Simulation summary

Calculations on a neutral missing copper atom (VCu) in UCu2As2 [P-3m1] (30-atom cell, from the pure elements) with SevenNet-0 (machine-learned potential) yield a defect formation enthalpy ΔHf of 0.43 eV. Calculations on a neutral missing indium atom (VIn) in Hf2Pt2InSb [Fdd2] (24-atom cell, from the pure elements) with rSCAN (remark: doubtful: it includes the strain energy of another functional's geometry) yield a defect formation enthalpy ΔHf of 3.91 eV. Calculations on the neutral oxygen self-interstitial (O_i) in Ba2CuTeO6 [I4/mmm] (30-atom cell, from the pure elements) with PBEsol yield a defect formation enthalpy ΔHf of 1.51 eV. With PET-OMat-S (machine-learned potential), we obtain for a neutral missing platinum atom (VPt) (site 5 of 5) in NbMnPt14 [P4/mmm] (32-atom cell, from the pure elements) a defect formation enthalpy ΔHf of 1.34 eV. Calculations on a neutral missing molybdenum atom (VMo) in Ta2MoAlN2 [P2_1/m] (24-atom cell, from the pure elements) with PBEsol yield a defect formation enthalpy ΔHf of 1.85 eV. With LDA, we obtain for a neutral missing strontium atom (VSr) in SrBiAsO5 [P-1] (32-atom cell, from the pure elements) (remark: doubtful: it includes the strain energy of another functional's geometry) a defect formation enthalpy ΔHf of 11.54 eV. Calculations on a neutral missing rubidium atom (VRb) (6-fold site) in Rb4IrO4 [C2/m] (36-atom cell, from the pure elements) with r²SCAN yield a defect formation enthalpy ΔHf of 2.06 eV. With PBEsol, we obtain for a neutral Xe interstitial in BaMgAgGa [R3m] (32-atom cell, from the pure elements) a defect formation enthalpy ΔHf of 2.61 eV. With r²SCAN+SOC, we obtain for a neutral Al-on-Au antisite (site 2 of 3) in Ba4Au3Al [Pmm2] (32-atom cell, from the pure elements) (remark: doubtful: it includes the strain energy of another functional's geometry) a defect formation enthalpy ΔHf of 1.25 eV. With r²SCAN+D3(BJ)-ATM, we obtain for a neutral Ir vacancy (site 2 of 3) in W2Ru3Ir3 [Pm] (32-atom cell, from the pure elements) (remark: doubtful: it includes the strain energy of another functional's geometry) a defect formation enthalpy ΔHf of 3.80 eV. Calculations on a neutral Co-on-Pd antisite in Co3Pd [P4/mmm] (32-atom cell, Pd-rich) with PBEsol yield a defect formation enthalpy ΔHf of -0.10 eV. With PBEsol, we obtain for a neutral missing titanium atom (VTi) in TiRhCuAl [F-43m] (32-atom cell, from the pure elements) a defect formation enthalpy ΔHf of 2.05 eV.